compound  space group  functional  computed bandgap energy [eV]  lab value
Cd₂TiNbO₆  No. 148  HSE06  3.00  -
CsPtBS₃  No. 63  HSEsol  0.00  -
K₂₃Bi₉O₂₄  No. 8  HSE06  2.03  -
Cs₂Rb₈Cr₁₁Te₁₆  No. 8  HSE06  1.56  -
Ti₃Sb  No. 223  PBEsol  0.00  band gap = 0 eV (A15, a metal, no gap)
Be12SiB6  P1  r²SCAN  0.00  -
CrZr6I12  R-3  HSE06  1.64  -
γ-GeTe  -  HSE06 with spin-orbit coupling  0.50  GeTe (amorphous): optical gap = 0.7 eV (298 K, Tauc extrapolation, optical absorption)
ScSe  No. 194  PBEsol  0.00  -
CaSc₂Se₄  No. 10  HSE06  1.53  -
CaHfTeO₆  No. 149  HSE06  4.63  -
olivine Fe₂GeS₄  -  HSE06  2.09  band gap = 1.36 eV (direct)
SrB₂O₄  No. 60  HSE06  6.84  -
Zn₂In₂RhVO₉  No. 12  HSE06  1.22  -
HgV2O6  C2/m  DD-RSH-CAM with spin-orbit coupling  4.09  -
SiTe₂  No. 33  HSE06  1.80  -
ordered Cd₀.₅Zn₀.₅Sb₁.₅As₀.₅  No. 76  r2SCANh  1.24  -
KAlTaN₃  No. 9  HSE06  3.48  -
K2CuVSe2S2  Fdd2  HSE06  2.08  -
LiBe₂GaSe₄  No. 7  DD-RSH-CAM with spin-orbit coupling  3.59  -
spinel MgRh₂O₄  -  HSE06  3.12  -
MgZn₃Si₃As₆S  No. 146  r2SCANh  2.32  -
PtSe₂  No. 166  HSE06+D3  0.91  PtSe2 (1T, P-3m1): band gap = 0.62 eV (film, bilayer, scanning tunneling spectroscopy)
AuScO2  R-3m  HSE06  2.91  -